When gaseous AuMe(CO) is calculated with PBE0-D3(BJ), the shortest Au-C distance (centre to ligand) is 1.930 Å, the longest Au-C distance (centre to ligand) is 2.036 Å, the intrinsic atomic orbital charge on the central Au is 0.45 e and the Bader charge on the central Au is 0.23 e.
When gaseous AuMe3(NH3) is calculated with PBE0-D3(BJ), the shortest Au-C distance (centre to ligand) is 2.020 Å, the longest Au-C distance (centre to ligand) is 2.099 Å, the Au-N distance (centre to ligand) is 2.175 Å, the intrinsic atomic orbital charge on the central Au is 0.97 e and the Bader charge on the central Au is 0.49 e.
When gaseous AuMe2(PMe3)⁺ (singlet, cation of: dimethyl(trimethylphosphine)gold) is calculated with ωB97X-D3(BJ), the shortest Au-C distance (center to ligand) is 2.047 Å, the longest Au-C distance (center to ligand) is 2.059 Å, the Au-P distance is 2.397 Å, the C-Au-C angle is 82 degrees, the smallest C-Au-P angle is 104 degrees and the largest C-Au-P angle is 174 degrees.
We ran ωB97X-D3(BJ) on gaseous AuMe(CNMe)⁺ (doublet, cation of: methyl(methyl isocyanide)gold) and found that its shortest Au-C distance (center to ligand) is 2.041 Å, its longest Au-C distance (center to ligand) is 2.130 Å and its C-Au-C angle is 180 degrees.